PBEsol on HSE06 geometries gives C in an interstitial position in gallium arsenide GaAs (charge 0, spin 1, about Cs symmetry, nucleus: As with 4 Ga at 2.42 to 2.46 Å, 4.92 Å from the atom with the most spin, mean of 2 alike) a quadrupole coupling eQVzz/h of ⁷⁵As of 14.4 MHz and a net spin on the atom (in its Voronoi cell) of 0.038 electrons.